PBEsol on HSE06 geometries gives vanadium (V, which isn't a vacancy) on Si's site next to a vacancy of Si in 4H-SiC (P63mc) (4H polytype, charge -1, spin 1, on the hexagonal site of Si and the quasi-cubic site of Si, about Cs symmetry, nucleus: C with 1 V at 1.77 Å and 2 Si at 1.84 Å, 3.41 Å from the atom with the most spin) a carbon-13 contact hyperfine coupling of 0.42 MHz, an anisotropic ¹³C HFC A_aniso (A∥ = A_iso + 2A_aniso) of 1.04 MHz and a net unpaired spin inside the atomic Voronoi polyhedron of 0.025 electrons.
PBEsol on HSE06 geometries gives substitutional Zr (Zr(C)) in diamond (carbon) (charge -1, spin 1/2, about D2d symmetry, nucleus: C with 4 C at 1.48 to 1.57 Å, 2.61 Å from the atom with the most spin, mean of 8 alike) a carbon-13 contact hyperfine coupling of 57.2 MHz, an anisotropic ¹³C HFC A_aniso (A∥ = A_iso + 2A_aniso) of 0.81 MHz and a net unpaired spin inside the atomic Voronoi polyhedron of 0.015 electrons.